Simulation summary

HSE06 with spin-orbit coupling where it matters, at 300 K run on Mg3HgO4 (Pm-3m, #221) finished: electron density-of-states effective mass (HSE06) = 0.22 m_e
HSE06 with spin-orbit coupling where it matters, at 300 K run on ZnSn(BO3)2 (R-3, #148) finished: electron density-of-states effective mass (HSE06) = 0.57 m_e